DFT results

* CuGeSbTe in R3m, +2.4% shear strain between [0001] and [11-20]: DFT-PBEsol density of states within about 0.2 eV of the Fermi level 0.206 states/eV per atom, mean Fermi velocity 5.191 10⁵ m/s, energy relative to the unstrained cell 1.038 meV/atom, shear stress 0.519 GPa
* cubic La3YP4 in Pm-3m: PET-OMAD-S (machine-learned potential) transverse speed of sound in a polycrystal 2.419 km/s, elastic Debye temperature 273.8 K
* SrCaNCl in P-3m1: DFT-PBEsol mean electron mass 0.75 m_e
* tetragonal MnIr3 in P4/mmm: LDA (VWN) (remark: not the ground state) density of states within about 0.4 eV of the Fermi level 1.027 states/eV per atom, largest spin moment on one atom 2.034 μB
* Ti2Ta2N3 in I4/mmm: DFT-r2SCAN resistivity from phonons at 300 K (in the basal plane) 39.13 μΩ cm, resistivity from phonons at 300 K (along c) 50.41 μΩ cm, electron-phonon coupling constant λ 0.804, electrons' mean free path at 300 K 3.054 nm
* monoclinic CoZnSi in P21/m: DFT-PBEsol bulk modulus 134 GPa
* cubic Au in Fm-3m, uniaxial [110] strain of +2%: DFT-r2SCAN electron-phonon coupling constant λ 0.216, electrons' mean free path at 300 K 30.02 nm; vs experimental value: unstrained Au (Fm-3m): electron–phonon coupling constant = 0.13 (femtosecond pump-probe reflectivity)
* tetragonal FeAsO4 in I41md: HISS (remark: doubtful: the run may have ended in a false, metastable or unconverged electronic or spin state) computed band gap 4.53 eV
* trigonal InGeAlTe3 in P3m1: DFT-r2SCAN density 5.868 g/cm³, mean distance to the nearest neighbour 2.920 Å, lattice constant a 4.176 Å, lattice constant c 11.19 Å, mean distance from the Al site to its 6 nearest neighbours 2.860 Å
* rhombohedral Rb3K3TeS2Se3 in R3: PET-MAD-S 1.6 (machine-learned potential) energy of formation -1.10 eV/atom
* tetragonal Ru5GeSi4 in P4/mmm: SevenNet-l3i5 (machine-learned potential) energy of formation -0.55 eV/atom
* cubic ZnZrRuRh in F-43m: DFT-PBEsol bulk modulus 196 GPa
* Cs2SiS3 in C2/m, -2.25% uniaxial strain along [010]: DFT-r2SCAN longest distance from Cs to its first shell of neighbours 3.915 Å, mean transverse strain 0.462 %
* tetragonal NbMoCu6 in P4/mmm: DFT-r2SCAN energy of formation 0.21 eV/atom
* hexagonal TaTiGe in P-62m, with the lattice vectors of ZrTiGe: DFT-r2SCAN (remark: doubtful: the average over energy may be far from the value at the Fermi level itself, and can even change the other way) density of states within about 0.2 eV of the Fermi level 0.770 states/eV per atom
* triclinic HgGaAlS3Se in P1: DFT-r2SCAN lattice constant a 5.621 Å, lattice constant b 5.681 Å, lattice constant c 6.479 Å, density 4.744 g/cm³, mean distance to the nearest neighbour 2.329 Å, mean distance from S to its 3 nearest neighbours 2.377 Å
* FeB4 in Immm: DFT-HSE06 energy of formation 0.06 eV/atom
* YPt in Pm-3m: DFT-PBEsol electrons' mean free path at 300 K 8.386 nm
* monoclinic In2GaAlP3Sb in Cm, +2% biaxial strain parallel to (001): DFT-PBEsol energy relative to the unstrained cell 5.584 meV/atom, mean in-plane stress, positive in tension 1.772 GPa
* tetragonal Sr4Se3Te in I4/mmm, with the lattice vectors of Ba4Se3Te: DFT-PBEsol static permittivity 21.5
* tetragonal Ta4GeSi7 in P4mm: DFT-HSE06 energy of formation -0.41 eV/atom
* AlB4N3P2 in Imm2: DFT-PBEsol lattice constant a 2.981 Å, lattice constant b 14.79 Å, lattice constant c 4.185 Å, density 3.135 g/cm³, mean distance to the nearest neighbour 1.710 Å
* trigonal TeP2O6F2 in P-3, +1% biaxial strain parallel to (0001): DFT-PBEsol computed smallest direct gap 3.777 eV
* rhombohedral ScSb3S6 in R-3: SOGGA hole mass (harmonic mean over directions) 0.658 m_e
* trigonal MgMnTeO6 in P312: DFT-PBEsol (remark: not the ground state) volume 10.8 Å³/atom
* rhombohedral Cd3ZnS2Te2 in R3m: r2SCAN+rVV10 hole mass (harmonic mean over directions) 0.285 m_e
* tetragonal ZnNiGaAl in P4mm: DFT-HSE06 density of states within about 0.2 eV of the Fermi level 0.231 states/eV per atom, mean Fermi velocity 9.280 10⁵ m/s
* rhombohedral Cd5SSeTe3 in R3m: DFT-HSE06 (remark: without LO-TO splitting) top optical phonon 271 cm-1
* tetragonal MgCdSe2 in I-42d: TPSS computed smallest direct gap 1.790 eV
* LaPdSi in P-6m2, -2.4% uniaxial strain along [1-100]: HISS+SOC computed band gap 0.00 eV
* tetragonal VFe2Cu in I-4m2: RPA@PBEsol (remark: doubtful: it includes the strain energy of another functional's geometry) energy of formation 0.02 eV/atom
* tetragonal RbCs2OCl in P4/mbm: RS-DDH computed band gap 2.82 eV